First-principles data

Task: estimate the r2SCAN molecular dynamics result for the recoil ejection of HfBr from the surface of non-crystalline HfO2 bearing 6.7 OH nm⁻², then with Br in place of OH at 0.8 nm⁻² (one trajectory at 0 K in a 1.19 nm² cell, HfBr recoiling as a unit along the outward normal with 15.79 eV, with 6 Hf-O bonds to the surface and Hf 2.37 Å under the highest atom, departing fragment: kicked atoms with clinging ligands, less any broken away) (remark: may be off, as the trajectory didn't conserve energy well; a learned potential made the glass).
Answer: greatest force pulling the departing fragment back 7.45 eV/Å and rise of the departing fragment at the greatest force 2.52 Å

Task: estimate the r2SCAN molecular dynamics result for the recoil ejection of SiF from the surface of rearranged form of amorphous Si3N4 with NH2 and NH, then modified (added HF: 0.9 per nm²) (kick along the outward normal to the group SiF as a whole, which has 3 Si-N bonds to the surface and whose Si lies 2.60 Å below the highest atom, 1.16 nm² cell at 0 K, one trajectory after a recoil of 17.08 eV, the departing fragment being the kicked atoms with any ligands that hung on them, less any that have broken away) (remark: a learned potential made the glass).
Answer: greatest force pulling the departing fragment back 8.58 eV/Å and rise of the departing fragment at the greatest force 0.85 Å